First-principles data

Formula & Symmetry & Theory & Density of states within about 0.2 eV of the Fermi level [states/eV per atom] & Mean Fermi velocity [10⁵ m/s] \\
\hline
MoRu & P4/mmm & r2SCAN+rVV10 & 1.002 & 6.273 \\